Compound; Space group; Case; Theory; Remark; Result
Ba2UNiO6; Fm-3m, cubic; -; PET-OMat-S (machine-learned potential); -; "longitudinal speed of sound in a polycrystal 4.955 km/s; transverse speed of sound in a polycrystal 2.670 km/s; elastic Debye temperature 359.7 K"
ZrTiAg8; C2/m; -; r2SCAN meta-GGA; -; "density 9.474 g/cm³; mean distance to the nearest neighbour 2.861 Å; lattice constant a 5.108 Å; lattice constant b 14.50 Å; lattice constant c 5.103 Å; β of the conventional cell 111.7 °"
NbMo2Si6; C222, orthorhombic; vanadium atom occupying a Mo lattice site, 1 in 8; HSE06 hybrid DFT; doubtful: it includes the strain energy of another functional's geometry; substitution energy -0.06 eV
Mo3Pt2Cu3; P-4m2; -; BLYP; -; density of states within about 0.4 eV of the Fermi level 0.666 states/eV per atom
BaMnPtO6; P312; neutral O interstitial, 27-atom cell; r2SCAN meta-GGA; -; largest shift of a host atom 0.741 Å
Sc4CSe2S; I-4m2, tetragonal; -; r2SCAN meta-GGA; -; volume 18.0 Å³ per atom
V3W3Mo2; Immm; (100) surface, 6.1 Å film; r2SCAN+rVV10+SOC; doubtful: the cells may differ in a second way, such as a distortion that only some of them made, so their differences needn't come from the stated change; surface energy 3.90 J/m²
La6ZnGa5; Immm, orthorhombic; -; DFT (PBEsol); -; volume 25.5 Å³ per atom